Simulation summary

Compound & Space group & Case & Method & Remark & Result \\
\hline
Sr2Ag3Zn4Sn & P-4m2, no. 115 & neutral Ag vacancy defect (4-fold site), 30-atom cell & r2SCAN & - & average outward breathing displacement of the defect's nearest neighbours -0.029 Å; greatest distance moved by any host atom 0.213 Å \\
(100) CaY2As2 surface & P4/mbm, no. 127 & 11.6 Å film & HSE06 & doubtful: this k-mesh is coarse for a metal & work function 3.58 eV \\